Task: estimate the harmonic transition-state theory on rev-vdW-DF2 result for the surface reaction NH3(ads) + F(ads) → NH2(ads) + HF(ads) on Mo/N-terminated β-Mo2N(001) (remark: this method missed its lab check on barriers).
Answer: common logarithm of the rate constant of the back reaction in s⁻¹ per site, at 300 °C and unit coverages 11.5

Task: estimate the harmonic transition-state theory on RPBE//rev-vdW-DF2 result for Al-to-Rh ligand transfer on Al/Rh-terminated RhAl(110) (Al(CH3CH(CH2)CH3)3Cl* + Rh(CO)2* → Al(CH3CH(CH2)CH3)2Cl* + Rh(CH3CH(CH2)CH3)(CO)2*) (remark: an adsorbate has partly split).
Answer: common logarithm of the rate constant of the back reaction in s⁻¹ per site, at 300 °C and unit coverages 4.5